DFT results

TiMnLiBr6 [P312] by r2SCANh => band gap by r2SCANh 1.86 eV, excess of the least direct gap over the band gap by r2SCANh 0.00 eV
FeCsO2 [Ima2] by r2SCANh => band gap by r2SCANh 4.26 eV, excess of the least direct gap over the band gap by r2SCANh 0.07 eV
FeTlO3 [Pnma] by r2SCANh => band gap by r2SCANh 1.24 eV, excess of the least direct gap over the band gap by r2SCANh 0.40 eV
Mn2CO6Se [Pmn21] by r2SCANh => band gap by r2SCANh 4.89 eV, excess of the least direct gap over the band gap by r2SCANh 0.00 eV